| Crystal | Symmetry | System | Method | Remark | Result |
|---|---|---|---|---|---|
| w-aluminum nitride | - | C_N-Hf_Al associate, charge -1, spin 1/2, about Cs symmetry, nucleus: Al with 4 N at 1.85 to 1.91 Å, 5.29 Å from the atom with the most spin | HSE06 | - | ²⁷Al quadrupolar coupling constant 2.43 MHz; quadrupole asymmetry parameter 0.84; Voronoi spin population of the atom 0.012 electrons; s-orbital spin population in the atom's PAW sphere 0.003 electrons; PAW-sphere p spin population of the atom 0.003 electrons; integrated d spin density inside the atomic PAW sphere 0.001 electrons |
| alpha-alumina | No. 167 | point defect Ta_i, charge +1, spin 1, about S6 symmetry, nucleus: Al with 6 O at 1.82 to 2.01 Å, 2.87 Å from the atom with the most spin, mean of 6 alike | r2SCAN on HSE06 geometries | the sign means little, as η is near 1 | ²⁷Al quadrupolar coupling constant 3.13 MHz |